We ran r2SCAN+rVV10 on a neutral Cd vacancy in MgCd3Te4 in P-43m (Cd-rich) and found that its ΔE_f is 3.14 eV. We ran r2SCAN on the neutral Sr vacancy in Sr2Rh2Sb in C2/c, no. 15 (Sr-rich) and found that its ΔE_f is 2.62 eV. When the neutral O vacancy in Ni15O16 in R-3m, no. 166 (O-rich) is calculated with r2SCAN, the ΔE_f is 2.86 eV. When the neutral S vacancy in Cu2ZnSnTe2S2 in C2, no. 5 (S-rich) is calculated with r2SCAN+rVV10, the ΔE_f is 2.21 eV. When the neutral Fe vacancy in MoSi2-type FeAl2 in I4/mmm, no. 139 (Fe-rich) is calculated with r2SCAN, the ΔE_f is 1.68 eV. When the neutral O vacancy in CaCdHf2O6 in R3, no. 146 (O-rich) is calculated with r2SCAN, the ΔE_f is 5.37 eV. When a neutral Sr vacancy in Sr2NiRh in R3m (Sr-rich) is calculated with r2SCAN, the ΔE_f is 2.57 eV. We ran r2SCAN+rVV10 on the neutral Bi vacancy in LiBiTe2 in R-3m, no. 166 (Bi-rich) and found that its ΔE_f is 2.75 eV. We ran r2SCAN on the neutral N vacancy in YThN2 in P4/mmm, no. 123 (N-rich) and found that its ΔE_f is 4.24 eV. We ran r2SCAN on the neutral Cu vacancy in AgCuCdSnSe4 in I-4, no. 82 (Cu-rich) and found that its ΔE_f is 0.67 eV. When a neutral Te vacancy in ZnTe in F-43m (Te-rich) is calculated with r2SCAN+rVV10, the ΔE_f is 3.56 eV. We ran r2SCAN on the neutral Ti vacancy in CaTi(BO3)2 in R-3, no. 148 (Ti-rich) and found that its ΔE_f is 15.84 eV. When the neutral N vacancy in Zr3N4 in Cmcm, no. 63 (N-rich) is calculated with r2SCAN, the ΔE_f is 1.62 eV. When the neutral Al vacancy in InAlSe3 in P61, no. 169 (Al-rich) is calculated with r2SCAN, the ΔE_f is 4.45 eV. When the neutral Ir vacancy in NiIr3 in I4/mmm, no. 139 (Ir-rich) is calculated with r2SCAN, the ΔE_f is 1.67 eV. We ran r2SCAN+rVV10 on a neutral Te vacancy in arsenopyrite-type RuSbTe in P21/c (Te-rich) and found that its ΔE_f is 4.04 eV. When a neutral Co vacancy in Mn2Co3Si in Cmmm (Co-rich) is calculated with r2SCAN, the ΔE_f is 1.82 eV. We ran r2SCAN on the neutral Se vacancy in TlAgCd2Se4 in Cm, no. 8 (Se-rich) and found that its ΔE_f is 0.90 eV. When the neutral O vacancy in Sr4CaO5 in R-3m, no. 166 (O-rich) is calculated with r2SCAN, the ΔE_f is 6.94 eV. When the neutral Ni vacancy in CoNiPt2 in P4/mmm, no. 123 (Ni-rich) is calculated with r2SCAN, the ΔE_f is 1.07 eV. When the neutral Ga vacancy in Zr2TiGaC2 in P63/mmc, no. 194 (Ga-rich) is calculated with r2SCAN, the ΔE_f is 2.48 eV. We ran r2SCAN on the neutral O vacancy in La2SnO5 in Pnma, no. 62 (O-rich) and found that its ΔE_f is 3.39 eV. When the neutral O vacancy in Mg2NiNb2O8 in C2/c, no. 15 (O-rich) is calculated with r2SCAN, the ΔE_f is 5.69 eV. We ran r2SCAN+U on a neutral O vacancy in Li3FeCr2O6 in C2/m (O-rich) and found that its ΔE_f is 5.09 eV. When the neutral O vacancy in Cs2Zr(BO3)2 in R-3m, no. 166 (O-rich) is calculated with r2SCAN, the ΔE_f is 6.74 eV. When the neutral Pt vacancy in NiAs-type PtSn (Pt-rich) is calculated with PBEsol, the ΔE_f is 1.39 eV. When the neutral Mo vacancy in La4MgMo2O12 in C2/m, no. 12 (Mo-rich) is calculated with r2SCAN+U, the ΔE_f is 4.91 eV. We ran r2SCAN on the neutral O vacancy in BaTiGeSi2O9 in Ama2, no. 40 (O-rich) and found that its ΔE_f is 3.59 eV. When the neutral Se vacancy in Rb2PdSe2 in Immm, no. 71 (Se-rich) is calculated with r2SCAN, the ΔE_f is 2.77 eV. We ran r2SCAN+rVV10 on the neutral In vacancy in InSbSe in Pm, no. 6 (In-rich) and found that its ΔE_f is 2.27 eV. We ran r2SCAN on the neutral N vacancy in Y3Zr2N4 in P-3m1, no. 164 (N-rich) and found that its ΔE_f is 4.19 eV. When the neutral O vacancy in BaNb2V2O11 in R-3m, no. 166 (O-rich) is calculated with r2SCAN, the ΔE_f is 4.61 eV.